Simulation summary

With MACE-MPA-0 (machine-learned potential), we obtain for Mn_Ru in Ta3Ru intermetallic (Pm-3n) (1 in 8) an energy of substitution of 0.6 eV. With r²SCAN, we obtain for Ir2AuZn3 intermetallic (P4/mmm) a formation enthalpy of -0.2 eV per atom.